First-principles data

Sr2GeO4 (space group P21/c) by an independent-particle absorption spectrum (r2SCAN, shifted to HSE06's gap) → theoretical optical absorption edge minus bandgap 0.35 eV, birefringence value (Δn) at λ = 589 nm 0.025, n at 589 nm 1.78
CdZn3Se4 (space group P-43m) by an independent-particle absorption spectrum (r2SCAN, shifted to HSE06's gap) → theoretical optical absorption edge minus bandgap 0.02 eV